We ran PET-MAD-S 1.6+D3(BJ) (machine-learned potential) on LuTeF (Cmcm, orthorhombic) and found that its atomic volume is 23 Å³ per atom.
We ran DFT (PBEsol) on Mg₃Ag₂P₂S (P4/mmm, tetragonal) and found that its formation energy per atom is -0.5 eV/atom.
When NaLi₂AgI₄ (Ama2, orthorhombic) is calculated with r²SCAN+D3(BJ)-ATM, the atomic volume is 35 Å³ per atom.
We ran DFT (r2SCAN) on SnGeO4 (Cmmm) (-2.4% biaxial strain in the (100) plane) and found that its hole conductivity effective mass (directional harmonic mean) is 1.308 m₀, its energy difference ΔE with respect to the unstrained lattice is 23.35 meV/atom and its average in-plane normal stress (+ tensile, − compressive) is -14.75 GPa.
We ran DFT (r2SCAN) on Mg₃Be₃Se₅Te (P3m1, trigonal) and found that its Debye temperature from elastic wave velocities is 303.3 K.
When ordered In₀.₆₂₅Ga₀.₃₇₅As (Pmm2, orthorhombic) is calculated with M11, the calculated lowest direct band-gap energy E_dir is 4.145 eV.
We ran hybrid DFT (HSE06) on Ta₃W₃Mo₂ (Cmm2, orthorhombic) and found that its electronic density of states near the Fermi level (within about 0.2 eV) is 0.534 states/eV per atom.
When Sr₂ZrIrO₆ (C2/m, monoclinic) (under 6 GPa pressure) is calculated with DFT (r2SCAN), the net magnetic moment μ is 0.1 Bohr magnetons per atom.